DFT results

La2RuCu3 intermetallic in Cm was studied in r2SCAN meta-GGA, where its worst-axis resistivity scaling figure of merit ρ0 × λ equals 40.0 ×10⁻¹⁶ Ω m². SrPtP2 in Cmcm was studied in r2SCAN meta-GGA, where its worst-axis resistivity scaling figure of merit ρ0 × λ equals 60.9 ×10⁻¹⁶ Ω m². Sr2Mg6Au3 intermetallic in P-62m was studied in r2SCAN meta-GGA, where its worst-axis resistivity scaling figure of merit ρ0 × λ equals 19.2 ×10⁻¹⁶ Ω m². Within r2SCAN meta-GGA, Ca2YPt9 in R-3m is found to have a worst-axis resistivity scaling figure of merit ρ0 × λ of 25.5 ×10⁻¹⁶ Ω m².